## bare W(110), reaction Mo(cht)(CO)3 → C10H7MoO3* + H* (by C-H scission; Mo(cht)(CO)3 = tricarbonyl(cycloheptatriene)molybdenum) at a full inhibitor layer of bis(dimethylamino)dimethylsilane (bound by SiMe2(NMe2)2 → SiC4H12N* + C2H6N*; 1.3 per nm²), less one molecule per cell,, 1.48 nm² cell
optB88-vdW//r2SCAN+rVV10 results
remark: not checked against measurements
transition-state energy (relative to the separated reactants): -3.60 eV
activation barrier (from the adsorbed state): 0.72 eV
shift of the transition-state energy by the inhibitor (inhibited less uninhibited surface, each at its best site): 1.11 eV
reaction energy (from the separated reactants to the adsorbed products): -4.48 eV

## boron monoarsenide (BAs) in F4̄3m, H in an interstitial site at the coherent twin boundary with (111) twin plane, twinned by rotation, not reflection, net charge +1
r²SCAN results
Bader charge of H (on the lowest site in the fault): -0.48 e
distance from H to its nearest atom (on the lowest site in the fault): 1.272 Å
Bader charge of H (far from the fault): -0.49 e
distance from H to its nearest atom (far from the fault): 1.267 Å

## the gas-phase dissociative electron attachment e⁻ + HfCl3(OSiMe3) → HfCl2(OSiMe3) + Cl⁻
ωB97M-V//ωB97X-D3(BJ) results
remark: not checked against measurements
thermochemical threshold energy at 0 K: 1.74 eV

## the reaction SiClN(CH3)2* → N(CH3)2* + SiCl* on Si-terminated NiSi2(111)
r2SCAN+rVV10//rev-vdW-DF2 results
remark: not checked against measurements
reaction energy (each species adsorbed separately): 0.35 eV

## hydroxylated wurtzite ZnO(0001), with 5.6 bridging OH per nm², reaction O-H* + GaEt3 → O-GaEt2* + C2H6 (first ligand exchange), 1.08 nm² cell
r2SCAN+rVV10 results
remark: this method missed its lab check on barriers; the polar slab has an unscreened field
activation barrier (from an intermediate): 0.99 eV
transition-state energy (relative to the separated reactants): -1.02 eV
reverse barrier (from the adsorbed products): 1.55 eV

## Al-terminated θ-CuAl2(110) with a flat, clean surface, cut with its top layer 1.35 Å above the next (Al) layer, termination variant 1, primitive surface cell
r²SCAN results
relaxation of the top interlayer spacing (negative if it contracts): -8.1 %

## third transition state in the aqueous cleavage of the Ga-O bond of Ga(OH)2(H2O)-OGa(OH)2(H2O) (a cluster model of Ga2O3) by HF2⁻ with NH4⁺, 3 further explicit waters, etchant at 1 mol/L, its parts already together, a path on which the metal first binds the new group; at this point: Ga-O breaks
B3LYP-D4/C-PCM results
Ga-O distance (bond to the leaving group): 2.832 Å
magnitude of the imaginary frequency: 140 cm-1

## H at a subsurface interstitial site of the Co/Si-terminated CoSi(100) surface, H coverage of 1.3 atoms/nm², most favorable site 2.15 to 4.3 Å beneath the surface
rev-vdW-DF2 results
height of H above the clean surface's top atoms: -3.46 Å
distance from H to the nearest Co: 1.65 Å
distance from H to the nearest Si: 2.09 Å
Bader charge of H: -0.24 e

## amorphous InGaZnO4 of low density (5.53 g/cm³), In atom (with a share of the trapped electrons; neighbours O at 2.19, 2.20 and 2.22 Å; nearest metal In at 2.98 Å; 2.71 Å from the defect) at interstitial H (charge -1; as a hydroxyl; nearest metals Zn at 2.5 Å, Ga at 2.6 Å, In at 2.7 Å, Zn at 2.8 Å and Ga at 3.0 Å)
r²SCAN results
remark: such values missed their lab check, which had only other elements; a learned potential made the glass; the structure isn't a minimum in HSE06; metals trap two of the electrons, and in HSE06 such forms are almost never as stable as charge +1; includes a lasting rearrangement of the glass
quadrupole coupling C_Q of ¹¹⁵In: -323 MHz
field-gradient asymmetry η: 0.59

## diamond cubic elemental silicon in Fd3̄m, Os(Si), most favourable atomic arrangement for each defect charge
HSE results
relaxation volume (charge 0): -1.8 Å³
slope of the formation energy with tensile biaxial strain in the (001) plane (charge 0): 14 meV/%
slope of the formation energy with tensile strain under uniaxial stress along [110] (charge 0): 6 meV/%

## rhombohedral YOF in R-3m, Gd on Y's site
DD-RSH-CAM results
remark: this charge state isn't settled
distance from the Gd atom to its nearest neighbour, O (charge +3): 2.22 Å
displacement of the Gd atom from the lattice site (charge +3): 0.23 Å
distance from the Gd atom to its nearest neighbour, O (charge +2): 2.23 Å
displacement of the Gd atom from the lattice site (charge +2): 0.19 Å
distance from the Gd atom to its nearest neighbour, O (charge 0): 2.31 Å
displacement of the Gd atom from the lattice site (charge 0): 0.02 Å

## gaseous Ba(NEt2)2
PBE0-D3(BJ) results
shortest Ba-N distance (centre to ligand): 2.394 Å
longest Ba-N distance (centre to ligand): 2.424 Å
intrinsic atomic orbital charge on the central Ba: 1.89 e
Bader charge on the central Ba: 1.48 e